Simulation summary

Q: What does DFT (PBEsol) give for the (11-20) surface of In3Se in R-3m (5.9 Å film)?
A: The average nearest-neighbor distance is 2.875 Å, the slab thickness d between the centres of the outermost atoms is 4.054 Å and the shortest interatomic distance is 2.755 Å.

Task: estimate the DFT (r2SCAN) result for Ga4AlAs5 in Cm, monoclinic.
Answer: enthalpy of formation -0.49 eV/atom